DFT results

| crystal | case | functional | remark | log10 of an upper bound on the high-pressure rate constant in s⁻¹ (200 °C) | log10 of an upper bound on the high-pressure rate constant in s⁻¹ (300 °C) | log10 of an upper bound on the high-pressure rate constant in s⁻¹ (400 °C) |
|---|---|---|---|---|---|---|
| gas-phase reaction Cu(nacnac)(vtms) → Cu(nacnac) + SiMe3(vinyl) | nacnac: N,N'-dimethyl-2,4-pentanediiminato, vtms: vinyltrimethylsilane | a collision-limit estimate on ωB97M(2)//PBE0-D3(BJ) | not checked against measurements | 2.8 | 5.8 | 7.9 |
| the gas-phase reaction [InH]2 → 2 InH | - | a collision-limit estimate on ωB97M-V//PBE0-D3(BJ) | not checked against measurements | 3.9 | 6.0 | 7.4 |